CoLa2CaO6 (R-3) / vdW-DF-cx (remark: doubtful: it includes the strain energy of another functional's geometry) / formation energy: -2.83 eV per atom
NbAlC2 (P4/mmm) / MACE-MPA-0 (machine-learned potential) / formation energy: 0.02 eV per atom
IrCs2Br5 (P4/mmm) / revTPSS (remark: doubtful: it includes the strain energy of another functional's geometry) / formation energy: -1.09 eV per atom
In2BPAs2 (Pm) / hybrid DFT (HSE06) (remark: doubtful: it includes the strain energy of another functional's geometry) / formation energy: 0.00 eV per atom
Po3Sb2 (R-3m) / PET-MAD-S 1.6+D3(BJ) (machine-learned potential) / formation energy: 0.01 eV per atom
Al5Ti4Cu (P4/mmm) / DFT (LDA) (remark: doubtful: it includes the strain energy of another functional's geometry) / formation energy: -0.39 eV per atom
Y4SnPTe2 (P2/m) / DFT (r2SCAN) (remark: doubtful: it includes the strain energy of another functional's geometry) / formation energy: -1.52 eV per atom
Zr2HfSSe5 (P3m1) / rev-vdW-DF2 / formation energy: -1.42 eV per atom
Ga5InP3Sb3 (P3m1) / r2SCAN-L / formation energy: -0.23 eV per atom
La3Ru2Sn3 (C2/m) / PET-OMat-S (machine-learned potential) / formation energy: -0.61 eV per atom
Pb2CdZnSe4 (Pmmm) / MACE-MPA-0 (machine-learned potential) / formation energy: -0.42 eV per atom
ordered NbSe0.75S1.25 (Cm), Cm ordering, 58% unlike pairs / HSE06+D3(BJ) (remark: doubtful: it includes the strain energy of another functional's geometry) / formation energy: -1.09 eV per atom